Simulation summary

crystal; symmetry; system; functional; average Fermi velocity [×10⁵ m/s]
tetragonal LaRhSi3; No. 107; r2SCAN-relaxed structure; DFT-PBEsol; 5.81
rhombohedral Au7Cs4Sn2; No. 166; r2SCAN-relaxed structure; DFT-r2SCAN; 5.56
orthorhombic GeLuRu; No. 62; after r2SCAN structural relaxation, unit cell with b < a < c; DFT-PBEsol; 3.08
hexagonal CaZn5; No. 191; r2SCAN-relaxed structure; DFT-HSE06; 10.7